DFT results

Calculations on the reaction SiH3I* → SiH3* + I* on Mo(111) with harmonic transition-state theory on optB88-vdW//rev-vdW-DF2 (remark: the same calculation in rev-vdW-DF2 missed its lab check on barriers; it probably has a faster way to split; no saddle, as the path falls straight to the products; a reactant or product has no intact minimum) yield a log10 of the reverse rate constant in s⁻¹ at 300 °C, per site at unit coverages of -5.9.